First-principles data

- Ba6S5F (space group C2/m): r2SCAN+rVV10 interband part of Im ε(ω) at a photon energy of 3 eV 0.05, interband part of Im ε(ω) at a photon energy of 5 eV 3.0
- K6Si2O7 (space group P21/c): r2SCAN mean Bader charge on potassium atoms 0.84 e, mean Bader charge on silicon atoms 3.28 e, mean Bader charge on oxygen atoms -1.66 e